BiTlSe2 in R-3m, #166 / DFT (r2SCAN) / electronic permittivity: 16.63